DFT results

Q: What does HSE06 on r²SCAN geometries give for an O atom (bonded to 3 In and 1 Ga at 2.11 to 2.26 Å) in In-Ga-Zn oxide (amorphous, 2:3:1 metal atomic ratio) (defect-free, quenched sample 6) (remark: such values missed their lab check; a learned potential made the glass)?
A: The nuclear quadrupole coupling constant C_Q of ¹⁷O is 3.03 MHz.

Task: estimate the HSE06 on r²SCAN geometries result for an O atom (bonded to 2 In and 1 Zn at 1.94 to 2.15 Å) in amorphous In-Zn oxide (In:Zn = 2:1) (defect-free, quenched sample 3) (remark: such values missed their lab check; a learned potential made the glass).
Answer: nuclear quadrupole coupling constant C_Q of ¹⁷O 4.26 MHz

Q: What does HSE06 on r²SCAN geometries give for an O atom (bonded to 2 Ga and 1 Zn; 3.45 Å from the defect) at an O vacancy (charge +2; the missing O was bonded to 1 In, 1 Ga and 2 Zn; nearest metals Ga at 2.5 Å, In at 2.6 Å, Zn at 2.6 Å, Zn at 3.4 Å and Ga at 3.5 Å) in amorphous In-Ga-Zn oxide (In:Ga:Zn = 1:2:1) (remark: such values missed their lab check; a learned potential made the glass)?
A: The nuclear quadrupole coupling constant C_Q of ¹⁷O is 5.30 MHz.

Q: What does LAK on r²SCAN geometries give for an O atom (bonded to 1 In, 1 Ga and 1 Zn; to 2 In, 1 Ga and 1 Zn without the defect; 3.01 Å from the defect) at an O vacancy (charge +2; the missing O was bonded to 3 In; nearest metals In at 2.5 Å, In at 2.6 Å, In at 3.0 Å, Zn at 3.2 Å and Zn at 3.4 Å) in In-Ga-Zn oxide (amorphous, 3:1:2 metal atomic ratio) (remark: such values missed their lab check; a learned potential made the glass)?
A: The nuclear quadrupole coupling constant C_Q of ¹⁷O is 3.94 MHz.

Q: What does HSE06 on r²SCAN geometries give for an O atom (bonded to 1 In, 1 Ga and 1 Zn; 3.25 Å from the defect) at an O vacancy holding one H (charge +1; as H on metal; the missing O was bonded to 1 In and 2 Ga; nearest metals Ga at 2.1 Å, In at 2.5 Å, Ga at 2.6 Å, Ga at 3.2 Å and Ga at 3.4 Å) in In-Ga-Zn oxide (amorphous, 1:4:1 metal atomic ratio) (remark: such values missed their lab check; a learned potential made the glass)?
A: The nuclear quadrupole coupling constant C_Q of ¹⁷O is 5.78 MHz.

Task: estimate the HSE06 on r²SCAN geometries result for an O atom (bonded to 3 Ga; 2.73 Å from the defect) at an O vacancy (charge 0; the missing O was bonded to 3 Ga; nearest metals Ga at 1.6 Å, Ga at 1.7 Å, Ga at 1.8 Å, Ga at 3.2 Å and Ga at 3.4 Å) in Ga₂O₃ in the amorphous state (remark: such values missed their lab check; a learned potential made the glass).
Answer: nuclear quadrupole coupling constant C_Q of ¹⁷O 5.69 MHz

Task: estimate the DFT (r2SCAN) result for an O atom (bonded to 3 Ga at 1.87 to 1.97 Å) in amorphous InGaO_x (In/Ga = 1/5) (defect-free, quenched sample 7) (remark: such values missed their lab check; a learned potential made the glass).
Answer: nuclear quadrupole coupling constant C_Q of ¹⁷O 4.46 MHz and EFG asymmetry parameter η 0.88

Q: What does DFT (r2SCAN) give for an O atom (bonded to 1 In, 1 Ga and 2 Zn at 1.90 to 2.24 Å) in In-Ga-Zn oxide (amorphous, 1:3:6 metal atomic ratio) (defect-free, quenched sample 8) (remark: such values missed their lab check; a learned potential made the glass; the sign means little, as η is near 1)?
A: The nuclear quadrupole coupling constant C_Q of ¹⁷O is 4.50 MHz and the EFG asymmetry parameter η is 0.95.